Calculations on CdZn₅S₅Se in P3m1 (ε_biax = +1% in the (112̄0) plane) with HSE06@PBE yield a calculated band gap of 2.08 eV.
Calculations on a nanosheet of CrSBr (+1.2% in-plane uniaxial strain perpendicular to the shortest lattice vector) with WC yield a magnetic moment of 1.00 μB/atom.
Calculations on Cd₃F₂Br₂Cl₂ in Fmmm ([001] axis strained uniaxially by +1%) with LAK yield a calculated smallest direct gap of 3.043 eV.
Calculations on LiNbO₂ in P6₃/mmc (ε_biax = +2% in the (112̄0) plane) with HSE06@PBE yield a calculated smallest direct gap of 2.205 eV.
With GGA-PBEsol, we obtain for CaSe in Fm3̄m a volume of 25.4 Å³/atom.
With GGA-PBEsol, we obtain for a nanosheet of VSe₂ (uniaxial Δa/a_0 = +1.5%, with a the shortest lattice vector) (remark: doubtful) a magnetic moment of 0.22 μB/atom.
With PET-OMat-S (machine-learned potential), we obtain for NiInSn in Amm2 a lowest optical phonon at the zone centre (negative if imaginary) of 56.21 cm⁻¹.
With vdW-DF-cx, we obtain for ordered In₀.₅Ga₀.₅Se in P4/mmm (ε_biax = +4.5% in the (001) plane) a density of states within about 0.2 eV of the Fermi level of 0.408 states/eV per atom and a mean in-plane stress, positive in tension of 3.542 GPa.
With CHGNet 0.3.0 (machine-learned potential), we obtain for SrSnTi₂O₆ in P4/mmm a volume of 12.3 Å³/atom.
Calculations on Ag2AlBZrO6 in R3m with PBE0@PBE yield a calculated band gap of 3.29 eV.
Calculations on WTeMo₂O₁₂ in P4 (ε_biax = -0.75% in the (100) plane) with GGA-PBEsol yield a volume of 13.1 Å³/atom.
Calculations on a nanosheet of ordered InTe₀.₅Se₀.₅ (under an in-plane biaxial strain of -1.5%) with LDA (remark: doubtful) yield an electron affinity of 4.51 eV.